Computed values

hybrid DFT (HSE06) predicts that Li2Mg(CO3)2 (R-3) has a calculated E_g^dir of 7.34 eV.
r2SCAN+rVV10 predicts that Ir₂S₃ (Pbcn, #60) (no spin) has a density of 10.19 g/cm3 and a cohesive energy of 5.40 eV atom⁻¹. Experiment gives Ir2S3 (Pbcn) a density of 10.2 g/cm³ and a cohesive energy of 5.06 eV per atom.
DFT (r2SCAN) gives the BC₃N (112̄0) surface (R3m, #160) a γ_surf of 4.35 J m⁻².
r2SCAN+rVV10 predicts that the AgAsCu₂S₄ (110) surface (Pmn2₁, #31) has a γ_surf of 0.38 J m⁻².
hybrid DFT (HSE06) predicts that Fe₃O₆Sc (R3̄, #148) has a calculated E_g of 3.46 eV.
r2SCAN fit to orders, Monte Carlo predicts that CsFeO₂ (P2₁2₁2₁, #19) (transition: Néel) has a Néel temperature from energy mapping of 1187 K.
DFT (r2SCAN) gives InO₅RhTi (Cc, #9) a ΔE_f of -2.06 eV atom⁻¹.
r2SCAN+rVV10 predicts that FeS₅Y₂ (P2₁, #4) has an atomic volume of 19.0 A^3/atom.
DFT (r2SCAN) predicts that Fe₃Si₄Y₂ (Cmcm, #63) has a density of 5.23 g/cm3, a formation energy with respect to competing phases of 13 meV per atom, a cohesive energy of 5.13 eV atom⁻¹ and a density of states at the Fermi level of 0.32 per eV per atom.
DFT (r2SCAN) predicts that Mn₃Ni (P6₃/mmc, #194) has an energy gain of noncollinear order over the lowest collinear state of 19.7 meV per magnetic atom, a noncollinear stabilization energy with the crystal structure held fixed of 31.1 meV per magnetic atom, an energy gain of noncoplanar order over the lowest coplanar or collinear state of 0.0 meV per magnetic atom, an energy gain of the lowest magnetic state found (collinear or noncollinear) over the trial's own order of 19.7 meV per magnetic atom, a ∠(S_i, S_j) for the closest spins that are neither parallel nor antiparallel of 120 deg and a net magnetic moment per magnetic atom with unconstrained spin directions of 0.00 μB.
DFT (r2SCAN) predicts that Nb4Mn2Ge (P6/mmm) has a largest atomic magnetic moment of 2.97 μB, a saturation magnetic polarisation J_s of 0.00 T, an unsigned degree of spin polarisation at E_F of 0.00 % and an energy of the lowest non-ferromagnetic order relative to the ferromagnetic state of -92 meV per magnetic atom.
r2SCAN+U gives brownmillerite-type Co₂La₂O₅ a bulk elastic modulus of 118 GPa.